Simulation summary

At the HSE06 level, H interstitial near the GeO2–Ge(001) interface (0.1 Å into the Ge from interface 2, bonded to 1 O at charge +1, bonded to 1 O at charge -1) (remark: one site in one model; the H stays a proton, with its electrons on the stack's own atoms) shows a M_tot (spin) for charge state -1 of 0.00 Bohr magnetons, a shortest bond length of the H atom, to O, charge state -1 of 0.978 Å and an atomic charge of H in the intrinsic atomic orbital basis, charge state -1 of 0.38 e.
According to HSE06, interstitial H in the near-interface region of the HfO2/In-terminated InP(001) system (4.5 Å into the InP from interface 2, the lower cation-terminated (001) face of InP against HfO2, bonded to 1 H at charge +1, bonded to 1 In at charge -1) (remark: one site in one model) has a M_tot (spin) for charge state 0 of 1 Bohr magnetons, a shortest bond length of the H atom, to P, charge state 0 of 1.417 Å, an atomic charge of H in the intrinsic atomic orbital basis, charge state 0 of 0.01 e and a Hirshfeld spin population of the most spin-polarized atom, In, charge state 0 of 0.29 Bohr magnetons.
At the HSE06 level, a Ga dangling bond (backed by two As and one O) with Si in place of the Ga near the interface of Al2O3 on cation-terminated In0.5Ga0.5As(001) (0.3 Å into the In0.5Ga0.5As from interface 2, the lower cation-terminated (001) face of In0.5Ga0.5As against Al2O3) (remark: one site in one model) shows a M_tot (spin) for charge state 0 of 0.00 Bohr magnetons, a shortest bond length of the Si atom, to O, charge state 0 of 1.662 Å and an atomic charge of Si in the intrinsic atomic orbital basis, charge state 0 of 0.50 e.
At the HSE06 level, H_i near the SiO2/4H-SiC(0001) and (000-1) interfaces (structure model 3) (2.4 Å deep in amorphous SiO2, counted from interface 2 (C face (000-1) of 4H-SiC), coordinated by 1 O at charge +1, by 1 O at charge -1) (remark: one site in one model; its depth differs with its charge) shows a M_tot (spin) for charge state +1 of 0.00 Bohr magnetons, a shortest bond length of the H atom, to O, charge state +1 of 0.986 Å and an atomic charge of H in the intrinsic atomic orbital basis, charge state +1 of 0.42 e.
According to HSE06, interstitial H in the near-interface region of the HfO2/In-terminated InAs(001) system (1.8 Å into the InAs from interface 1, the upper cation-terminated (001) face of InAs against HfO2, bonded to 1 O at charge +1, bonded to 1 In at charge -1) (remark: one site in one model) has a M_tot (spin) for charge state 0 of 1 Bohr magnetons, a shortest bond length of the H atom, to As, charge state 0 of 1.510 Å, an atomic charge of H in the intrinsic atomic orbital basis, charge state 0 of 0.03 e and a Hirshfeld spin population of the most spin-polarized atom, In, charge state 0 of 0.33 Bohr magnetons.
At the HSE06 level, substitutional carbon (C_O) with additional hydrogen near the a-HfO2/a-InGaZnO4 heterointerface (0.9 Å from interface 1 on the amorphous InGaZnO4 side) (remark: one site in one model) shows a M_tot (spin) for charge state +4 of 1 Bohr magnetons and a Hirshfeld spin population of the most spin-polarized atom, In, charge state +4 of 0.45 Bohr magnetons.
At the HSE06 level, substitutional nitrogen (N_O) with additional hydrogen near the a-HfO2/a-In3GaZn2O8 heterointerface (6.4 Å from interface 1 on the amorphous In3GaZn2O8 side) (remark: one site in one model; the passivant doesn't stay bonded at the defect; its depth differs with its charge) shows a M_tot (spin) for charge state +5 of 1 Bohr magnetons and a Hirshfeld spin population of the most spin-polarized atom, N, charge state +5 of 0.57 Bohr magnetons.
At the HSE06 level, a-ZrO2/a-SiO2 interface with a nearby oxygen vacancy (within a-ZrO2, 5.7 Å beyond interface 2, first shell of 3 Zr) (remark: one site in one model) shows a M_tot (spin) for charge state +2 of 0.00 Bohr magnetons and a smallest Zr-Zr interatomic distance across the vacant site (charge state +2) of 3.39 Å.